First-principles data

At the Boltzmann equation in r²SCAN level, MgNaAs (P4/nmm, tetragonal) shows a fractional contribution of intermode tunnelling to κ$_{ph}$ at T = 300 K from the phonon Boltzmann equation in r2SCAN of 6 %, an isotropic average of the lattice thermal conductivity at 300 K at the r2SCAN level of 2.37 W/mK, a max/min LTC anisotropy at 300 K (DFT-r2SCAN + BTE) of 1.87, a lattice thermal conductivity along the least conductive direction at 300 K (BTE, r2SCAN) of 1.50 W/mK and a mean relative spectral width of the phonon modes at 300 K from Boltzmann transport theory at the r²SCAN level of 5.4 %.